First-principles data

Q: What does r2SCAN give for an In atom (bonded to 6 O; 3.72 Å from the defect) at interstitial H (charge -1; as a hydroxyl; nearest metals Zn at 2.4 Å, Zn at 2.4 Å, Zn at 2.5 Å, Zn at 2.5 Å and Ga at 2.6 Å) in amorphous InGaZnO4 with a low mass density of 4.75 g cm⁻³ (remark: such values missed their lab check, which had only other elements; a learned potential made the glass; it may ionize in a larger cell; metals trap two of the electrons, and in HSE06 such forms are almost never as stable as charge +1)?
A: The quadrupole coupling C_Q of ¹¹⁵In is 233 MHz and the field-gradient asymmetry η is 0.86.